DFT results

Within DFT-r2SCAN, a neutral vacancy on the tin sublattice in Cu3Sn (space group P6_3/mmc) (24-atom supercell, Sn-rich conditions) is found to have a defect formation energy of 1.53 eV. The (100) surface of K2Na3Cl5 (space group I4/mmm) (4.2 Å film) was studied in DFT-PBEsol, where its mean distance to the nearest neighbour equals 2.740 Å, its distance between the film's outermost nuclei equals 2.483 Å and its shortest distance between two atoms equals 2.640 Å. Within rev-vdW-DF2, a sheet of WMoO6 (space group Pm) (2-layer-thick film) is found to have a mean distance to the nearest neighbour of 1.787 Å, a height between the outermost atoms of 13.57 Å and a mean spacing of the layers of 7.213 Å. Within DFT-r2SCAN, a neutral vacancy on the aluminum sublattice (4-fold site) in ScAl3C3 (space group P6_3/mmc) (42-site supercell, all Δμ = 0 relative to the elemental phases) (remark: doubtful) is found to have a defect formation energy of 5.85 eV.